Ba3ScGa2O8 (C2/m) was studied in r2SCAN, where its E_f equals -2.7 eV atom⁻¹.
Within r2SCAN, Rb2KTlF6 (P21/c) is found to have an E_f of -2.7 eV atom⁻¹.